Simulation summary

Compound, Case, Method, Remark, Normal component of the electric field within the film (negative if directed against the polarisation) [MV/cm]
a shorted capacitor of tetragonal (P4mm) BaTiO3 (001) between Au(001) electrodes, "17 cation planes thick, ending in BaO, fcc Au strained to fit the film, abrupt single-domain model", PBEsol on r²SCAN+rVV10 geometries, not checked against measurements, -1.3
a shorted capacitor of polar (Pca21) HfO2 (001) between Mo(110) electrodes, "6 cation planes thick, bcc Mo strained to fit the film, abrupt single-domain model, polarization counted from cubic fluorite", RPBE on r²SCAN+rVV10 geometries, not checked against measurements; the film is so thin that its interfaces distort its middle, 1.5
a shorted capacitor of polar (Pca21) ZrO2 (111) between W-ended WN(0001) electrodes, "6 cation planes thick, NiAs-type WN strained to fit the film, abrupt single-domain model, polarization counted from cubic fluorite", LDA on r²SCAN+rVV10 geometries, not checked against measurements, 3.7
short-circuited Ag(001)/KNbO3(001)/Ag(001) capacitor with a tetragonal P4mm film, "17 cation planes thick, ending in KO, fcc Ag strained to fit the film, abrupt single-domain model", TASK on r²SCAN+rVV10 geometries, "not checked against measurements; sensitive to the k-mesh; carriers spilled into the film in r2SCAN+rVV10, so barriers and fields reflect a pinned band edge, not the interface", -3.5
short-circuited Pt(001)/PbTiO3(001)/Pt(001) capacitor with a tetragonal P4mm film, "25 cation planes thick, ending in PbO, fcc Pt strained to fit the film, abrupt single-domain model", PBEsol on r²SCAN+rVV10 geometries, not checked against measurements, -0.6
a shorted capacitor of wurtzite Al0.67Sc0.33N (0001) between SrO-ended SrNbO3(001) electrodes, "8 cation planes thick, ordered alloy with zigzag chains of the rarer cation, cubic perovskite SrNbO3 strained to fit the film, abrupt single-domain model", RPBE on r²SCAN+rVV10 geometries, "not checked against measurements; an electrode reconstructed; carriers spilled into the film in r2SCAN+rVV10, so barriers and fields reflect a pinned band edge, not the interface", -12.7
wurtzite Al0.67Sc0.33N (0001) film sandwiched between short-circuited RuO2-terminated SrRuO3(001) electrodes, "8 cation planes thick, ordered alloy with zigzag chains of the rarer cation, cubic perovskite SrRuO3 strained to fit the film, single domain", LDA on r²SCAN+rVV10 geometries, "not checked against measurements; the electrode is strained by up to 6.2%; an electrode reconstructed; an interface reacted; a band edge is near the Fermi level in r2SCAN+rVV10, so carriers may spill into the film", -7.0
(0001)-oriented wurtzite Al0.67Sc0.33N between shorted (110)-oriented tungsten electrodes, "6 cation planes thick, ordered alloy with zigzag chains of the rarer cation, bcc W strained to fit the film, abrupt single-domain model", r²SCAN+rVV10, not checked against measurements; the film is so thin that its interfaces distort its middle, 4.9
short-circuited Ru(0001)/Hf0.5Zr0.5O2(111)/Ru(0001) capacitor with a polar Pca2_1 film, "6 cation planes thick, ordered alloy, hcp Ru strained to fit the film, abrupt single-domain model, polarization counted from cubic fluorite, with 1/2 O added and 1/2 H added for each outermost cation at its top interface, polarized toward the top interface", TASK on r²SCAN+rVV10 geometries, not checked against measurements; the film became distorted at an interface, 4.9
a shorted capacitor of polar (Pca21) HfO2 (111) between Ru(0001) electrodes, "6 cation planes thick, hcp Ru strained to fit the film, abrupt single-domain model, polarization counted from cubic fluorite", PBEsol on r²SCAN+rVV10 geometries, not checked against measurements, 1.2
shorted thin-film capacitor of wurtzite-structured AlN(0001) with O-terminated IrO2(100) as top and bottom electrodes, "8 cation planes thick, rutile IrO2 strained to fit the film, single domain", LDA on r²SCAN+rVV10 geometries, not checked against measurements; an electrode reconstructed; an interface reacted, -1.4
polar o-phase (Pca21) ZrO2 (001) layer between two grounded Si-terminated NiSi2 (001) contacts, "8 cation planes thick, fluorite-type NiSi2 strained to fit the film, abrupt single-domain model, polarization counted from cubic fluorite", r²SCAN+rVV10, not checked against measurements; the electrode is strained by up to 5.8%; an electrode reconstructed, -1.0